Calculated properties

YGa₅AlN₇ (R3m) | DFT-PBEsol | volume per atom: 10 A^3/atom